Computed values

When Fe₁₃Ga₃ intermetallic [Pm3̄m] is calculated with r²SCAN, the theoretical density is 8.06 g/cm^3, the energy relative to competing phases is 23 meV/atom, the cohesive energy per atom is 4.40 eV/atom and the DOS(EF) is 0.63 per eV per atom. When Au₅Al₄ intermetallic [Immm] is calculated with r²SCAN, the theoretical density is 12.22 g/cm^3, the energy relative to competing phases is 88 meV/atom, the cohesive energy per atom is 3.79 eV/atom and the DOS(EF) is 0.22 per eV per atom.